Calculated properties

| formula | system | method | remark | result |
|---|---|---|---|---|
| bare Ru(0001) | I atom (bonded to 3 Ru of the surface; one of 4 alike) of reacted SiI4 (split into Si (on Ru) and 4 × I (on Ru)), coverage 0.99 per nm² | PBEsol ΔSCF on r2SCAN+rVV10 geometries | its lab check passed, but had no case like this; other products may be lower | binding energy Eb of the iodine 3d5/2 level with respect to the Fermi energy after calibration to one experimental line 619.95 eV |
| hydroxylated (-111) surface of monoclinic HfO2 with 2.3 terminal and 2.3 bridging OH groups per nm² | I atom (bonded to C, and to Hf of the surface) of intact adsorbed EtI, at a coverage of 0.76/nm² | PBEsol ΔSCF on r2SCAN+rVV10 geometries | its lab check passed, but had no case like this | I 3d5/2 BE (vs. E_vac of the adsorbate-free surface, one-point calibration to experiment) 625.99 eV |
| clean RuAl(110) surface | I atom (bonded to Si, and to Ru of the surface; one of 2 alike) of intact adsorbed SiH2I2, at a coverage of 1.00/nm² | RPBE ΔSCF on r2SCAN+rVV10 geometries | its lab check passed, but had no case like this; at best metastable, as a reacted form is lower | binding energy Eb of the iodine 3d5/2 level with respect to the Fermi energy after calibration to one experimental line 620.69 eV |
| a-Al2O3 with OH coverage of 7.2 nm⁻² | I atom (bonded to Hf; one of 3 alike) of intact adsorbed HfI4, at a coverage of 0.90/nm² | HSE06 ΔSCF on r2SCAN+rVV10 geometries | its lab check passed, but had no case like this; one small patch, and a learned potential made the glass; the surface is metastable, as it has a lower form; a bond of the surface opens | I 3d5/2 BE (vs. E_vac of the adsorbate-free surface, one-point calibration to experiment) 623.34 eV |
| amorphous Si3N4 with NH2 and NH surface densities of 4.3 and 4.3 nm⁻², respectively | I atom (bonded to Si) of intact adsorbed SiH2I2, at a coverage of 0.86/nm² | HSE06 ΔSCF on r2SCAN+rVV10 geometries | its lab check passed, but had no case like this; one small patch, and a learned potential made the glass; the surface is metastable, as it has a lower form; partly dissociated, with a bond stretched by over 18% | I 3d5/2 BE (vs. E_vac of the adsorbate-free surface, one-point calibration to experiment) 623.94 eV |
| clean C54-TiSi2(001) | I atom (bonded to Si, and to Ti of the surface; one of 2 alike) of intact adsorbed SiH2I2, at a coverage of 0.64/nm² | PBEsol ΔSCF on r2SCAN+rVV10 geometries | its lab check passed, but had no case like this; the thin slab distorts; the surface is metastable, as it has a lower form; at best metastable, as a reacted form is lower | binding energy Eb of the iodine 3d5/2 level with respect to the Fermi energy after calibration to one experimental line 620.78 eV |
| clean (111) surface of iridium | I atom (bonded to 3 Ir of the surface; one of 2 alike) of reacted TiI4 (split into I2Ti (on Ir) and 2 × I (on Ir)), at a coverage of 0.98/nm² | RPBE ΔSCF on r2SCAN+rVV10 geometries | its lab check passed, but had no case like this; other products may be lower | binding energy Eb of the iodine 3d5/2 level with respect to the Fermi energy after calibration to one experimental line 619.82 eV |
| clean (111) surface of copper | I atom (bonded to 3 Cu of the surface; one of 2 alike) of reacted I2 (split into 2 × I (on Cu)), at a coverage of 1.14/nm² | PBEsol ΔSCF on r2SCAN+rVV10 geometries | its lab check passed, but had no case like this; other products may be lower | binding energy Eb of the iodine 3d5/2 level with respect to the Fermi energy after calibration to one experimental line 619.44 eV |
| (2×1)-reconstructed Si(100) surface with each dimer atom capped by one Cl | I atom (in HfI3; bonded to Hf; one of 3 alike) of reacted HfI4 (split into ClHfI3 (with Cl from the slab, with no bond to the surface) and I (on Si)), at a coverage of 0.85/nm² | PBEsol ΔSCF on r2SCAN+rVV10 geometries | its lab check passed, but had no case like this; other products may be lower | I 3d5/2 BE (vs. E_vac of the adsorbate-free surface, one-point calibration to experiment) 625.39 eV |
| clean NiAl(110) surface | I atom (bonded to 2 Ni and 2 Al of the surface) of reacted TiI4 (split into I3Ti (on Ni) and I (on Al and Ni)), at a coverage of 1.08/nm² | PBEsol ΔSCF on r2SCAN+rVV10 geometries | its lab check passed, but had no case like this; other products may be lower | binding energy Eb of the iodine 3d5/2 level with respect to the Fermi energy after calibration to one experimental line 619.96 eV |
| clean (110) surface of molybdenum | I atom (bonded to Hf, and to Mo of the surface) of intact adsorbed HfI4, at a coverage of 0.89/nm² | r2SCAN ΔSCF on r2SCAN+rVV10 geometries | its lab check passed, but had no case like this; partly dissociated, with a bond stretched by over 18% | binding energy Eb of the iodine 3d5/2 level with respect to the Fermi energy after calibration to one experimental line 620.00 eV |